Calculated properties

| Crystal | Symmetry | Theory | Remark | Formation energy [eV per atom] |
|---|---|---|---|---|
| Rb4H3Cl | Pm-3m | DFT (r2SCAN) | - | -0.72 |
| Al4Zn2Lu2SiGe | Amm2 | rev-vdW-DF2 | doubtful: the cell isn't fully relaxed | -0.25 |
| AlAg2BSe4 | I-4 | DFT (r2SCAN) | - | -0.43 |
| Bi7SbSe12 | Pm | r2SCAN+D3(BJ) | - | -0.41 |